Simulation summary

Compound & Symmetry & Case & Method & Remark & Result \\
\hline
cubic NiSi$_{2}$ & Fm$\bar{3}$m, no. 225 & free-standing (111) slab, 0.62 nm thick,, 6 atomic layers, Si termination top and bottom, bulk-truncated d$_{12}$(Si–Ni) = 0.78 Å, ordered H adatoms (8 nm⁻²) on the top face only & PBEsol on rescaled r2SCAN geometries & - & density of states at the Fermi level (per atom of the conductor) 0.727 states/(eV atom) \\
adsorbed CH$_{2}$NCH on Si-terminated TaSi$_{2}$(10$\bar{1}$2) & - & - & rev-vdW-DF2 & the surface itself rearranges & net Bader charge on the adsorbate -1.95 e; work function change on adsorption (one adsorbate per 1.53 nm²) -0.32 eV; highest harmonic wavenumber of the adsorbate 3017 cm-1 \\
clean Mo(110) & - & C atom (in CH3; bonded to 3 H, and to 3 Mo of the surface) of the adsorbed product of the step SiMe3* → SiMe2* + Me* (earlier: SiMe3(NMe2) dissociates at its bond to NMe2), adsorbate coverage of 0.89 per nm² & r2SCAN on r2SCAN+rVV10 geometries & the product may have lower forms & Bader charge of C (ground state) -0.57 e; Bader charge of C (with the core hole, counting its charge) -1.28 e; adsorbate's gain of Bader electrons with the core hole (which overstates the charge transfer) 0.66 \\
subsurface interstitial H under the Ru/Si-terminated CsCl-type RuSi(110) surface & - & the most weakly bound atom of an adsorbed layer of 9.6 H atoms/nm² (7 per cell), with the others left on the surface, most stable site 2.15 to 4.3 Å deep & r2SCAN+rVV10 on rescaled rev-vdW-DF2 geometries & the same calculation in rev-vdW-DF2 missed its lab check on pure metals & energy relative to H on the surface 1.84 eV \\
SiO$_{2}$ on polar GaN surfaces & - & N atom (bonded to 4 Ga at 1.89 to 2.17 Å; 1.9 Å from the defect's centre; 1.2 Å into the GaN from the interface at the Ga face (0001) of GaN) at a Ga dangling bond (backed by three N) (charge +1; 1.1 Å into the GaN from the interface at the Ga face (0001) of GaN) in a stack & HSE06 ΔSCF & atoms' shifts narrowly missed their lab check; one small model of the interface & core-level N 1s binding-energy shift (relative to the mean line inside the GaN without the defect) 1.11 eV \\
gas-phase reaction Ta((CH3)3CN)(N(CH3)2)3 → TaH((CH3)3CN)(N(CH3)2)2 + CH3NCH2 & - & - & ωB97M-V//PBE0-D3(BJ) & not checked against measurements & reaction enthalpy at 298 K 182.6 kJ/mol \\
α-Al$_{2}$O$_{3}$ & - & $\mathrm{O_{i}}$, charge +2, spin 1, about C1 symmetry, nucleus: Al with 6 O at 1.77 to 1.94 Å, 1.87 Å from the atom with the most spin & HSE06 & a lower, rearranged state exists; the ground state is unsure; the sign means little, as η is near 1 & quadrupole coupling eQVzz/h of ²⁷Al 4.96 MHz; field-gradient asymmetry η 0.95 \\
gaseous PbCl3 & - & name: lead trichloride & ωB97M-V//ωB97X-D3(BJ) & - & change in the cation's energy on relaxing from the neutral's geometry -0.87 eV; change in the anion's energy on relaxing from the neutral's geometry -0.61 eV \\